Calculated properties

1. clean W(110), full inhibitor layer of pinacolborane (bound by HBpin → BC6H12O2* + ½ H2), surface cell area 1.48 nm², 2.7 molecules nm⁻²: r2SCAN+rVV10 mean Bader charge summed over the atoms of a molecule's largest adsorbed fragment -0.59 e
2. clean Mo(110), inhibitor layer of pinacolborane (bound by HBpin → BC6H12O2* + ½ H2), surface cell area 1.54 nm², 0.7 molecules nm⁻²: r2SCAN+rVV10 mean Bader charge summed over the atoms of a molecule's largest adsorbed fragment -0.58 e